Calculated properties

DD-r²SCAN gives Cu on Si's site in Si2N2O (Cmc21) (net spin 3 μB at charge 0 and 2 μB at charge -1) (remark: such values missed their lab check) a structural relaxation energy of the q = 0 state from the atomic positions of the q = -1 state of 0.98 eV, a Huang–Rhys S of the final charge state 0 after a vertical transition at the geometry of charge state -1 of 18, an effective mode energy in charge state 0, one-dimensional 0/-1 configuration coordinate of 46 meV, a structural relaxation energy of the q = -1 state from the atomic positions of the q = 0 state of 1.08 eV, a Huang–Rhys S of the final charge state -1 after a vertical transition at the geometry of charge state 0 of 18 and an effective mode energy in charge state -1, one-dimensional 0/-1 configuration coordinate of 51 meV. HISS predicts that palladium incorporated on the titanium sublattice (PdTi) in rutile (TiO2) (net spin moment: 1 μB for charge -1, 2 μB for charge -2) (remark: depends on the cell's size; the host also self-traps holes; such values missed their lab check) has a free-to-bound emission linewidth at 0 K (hole capture in charge state -2) of 0.65 eV. rev-vdW-DF2 predicts that the surface reaction HCOOH* → HCOO* + H* over Mo(110) in the presence of 2.3 adsorbed acac groups per nm² (1.75 nm² cell, acac: acetylacetonate) (remark: not checked against measurements; the layer has a lower arrangement that the search missed) has a reaction energy with each species adsorbed separately of -1.13 eV. transition-state theory on r²SCAN+rVV10 gives the reaction Si-O + H2 → Si-H + H-O of one molecule with one Si-O bond in vitreous Zn2SiO4 (one typical bond, r(Si–O) = 1.6 Å, CN(attacked Si) = 4 O, CN(leaving O) = 1 Si + 2 Zn, θ at O = 96°, 149° relative to the bond) (remark: not checked against measurements; a learned potential made the glass; other bonds change too; may be several orders of magnitude too high; the search is unsure in glasses with a metal; reducing the cations instead may be far more favourable; the attacked bond doesn't fully break; no tunnelling or back reaction) a log₁₀ k (k in s⁻¹, from the reactant complex, 25 °C) of -15.3 and a log10 per-bond rate (s⁻¹, equilibrated with 1 bar of gas, 25 °C) of -23.8. RPBE-D3(0) on r²SCAN+rVV10 geometries predicts that one O2 molecule on free-standing monolayer h-BN with a triangular 16-atom hole (ten B and six N) whose 12 rim atoms are replaced by O (the relaxed defect's two sides differ, and one is called the upper) (remark: r2SCAN+rVV10 missed its lab check on the few such cases measured) has an energy of the upper-side physisorbed state relative to the separated gas and sheet, negative if bound of -0.099 eV. RPBE gives Mg diffusion along the coincidence interface of Rh(111) with O-terminated α-quartz SiO2(0001) (matched at 13:4 surface cells, rotated by 13.9°, SiO2 strained by -1.5% and -1.5%) (remark: the same calculation in r2SCAN missed its lab check; an idealized interface; a lower state lies just beyond the searched zone) an energy of substitutional Mg above the most favourable Mg configuration there of 0.00 eV. r²SCAN on r²SCAN+rVV10 geometries gives an I atom (bonded to Hf, and to 3 Co of the surface) of intact adsorbed HfI4 on clean Co(0001) surface (areal coverage of 1.19 per square nanometer) a net Bader charge of the iodine atom in the ground state of -0.43 e, a Bader charge on I in the core-hole state, including the charge of the hole of -0.03 e and a gain in QTAIM electron population of the adsorbate due to the core hole (exaggerates the charge transfer) of 0.75. binary-encounter-Bethe (BEB) theory on Hartree-Fock orbitals with an ωB97M-V threshold gives gaseous MgCp2(OH2) (name: aquabis(cyclopentadienyl)magnesium) (remark: not checked against measurements) an electron-impact TICS at 50 eV of 26.1 Å², an electron-impact TICS at 70 eV of 27.3 Å², an electron-impact TICS at 100 eV of 26.3 Å², an electron-impact TICS at 200 eV of 20.7 Å², an electron-impact TICS at 500 eV of 12.0 Å² and an electron-impact TICS at 1000 eV of 7.28 Å².